LC-ωPBE-D3(BJ)/SMD//B3LYP-D4 run on aqueous reaction with reactants CH3C(O)OOH and SiF3(SiH3) and products CH3COOH and SiF3(OSiH3), undissociated molecules at 1 mol/L in pure water, no explicit solvent (remark: checked against only a few measurements) finished: Gibbs energy of reaction at 25 °C = -527.6 kJ/mol